Q: What does RPBE give for CH3 on unpassivated NiAl(110) (not dissociated, surface concentration 1.08E14 cm-2)?
A: The shortest bond from adsorbate C to surface Al is 2.20 Å.

Q: What does rev-vdW-DF2 give for the reaction Al(CH3)ClI* → Al(CH3)Cl* + I* on Al-terminated Al3Ta(110) (remark: this method puts whole depositions too far uphill)?
A: The reaction energy (each species adsorbed separately) is 0.29 eV.

Task: estimate the DFT (r2SCAN) result for HfO2 (polar orthorhombic Pca2₁) doped with Ba on 3.12% of the cation sublattice and charge-balanced by vacancies on 1.56% of O sites ((111) film, +3% biaxial strain, Hf31BaO63 SQS cell, single domain, axis 1 = long axis, axis 3 ∥ P (fluorite reference)) (remark: not checked against measurements).
Answer: piezoelectric constant e31 -6.09 C/m², piezoelectric constant e32 -3.19 C/m², piezoelectric constant e15 -0.91 C/m² and piezoelectric constant e24 0.21 C/m²

Task: estimate the HSE06-D3(BJ)//r²SCAN+rVV10 result for the reaction SiH3Cl(g) → SiH2Cl* + H* (dissociative adsorption; SiH2Cl goes to the Si rest atom and H to the Si adatom) at an adatom and the nearest rest atom (bare Si and bare Si) on clean Si(111)-2×2 with adatoms (1.54 nm² supercell) (remark: its k-points omit Γ, so the gap may be too wide).
Answer: computed gap of the thin slab with its surface states (before the step) 1.11 eV, highest occupied level of the slab (before the step, relative to vacuum) -5.26 eV, lowest unoccupied level of the slab (before the step, relative to vacuum) -4.16 eV, computed gap of the thin slab with its surface states (at the transition state) 1.01 eV and computed gap of the thin slab with its surface states (with the products adsorbed) 1.00 eV